Calculated properties

Q: What does DFT-HSE06 give for a substitutional tin impurity at the phosphorus site in zinc blende GaP (charge 0, spin 1/2, about C1 symmetry, nucleus: P with 4 Ga at 2.33 to 2.37 Å, 3.97 Å from the atom with the most spin) (remark: the isotropic part lacks core polarization)?
A: The principal ³¹P hyperfine value (smallest in size) is 7.64 MHz, the principal ³¹P hyperfine value (middle in size) is 10.1 MHz and the principal ³¹P hyperfine value (largest in size) is 49.7 MHz.